r²SCAN+rVV10 run on Be3WN4 (space group Pmn21) finished: E_form = -1.02 eV per atom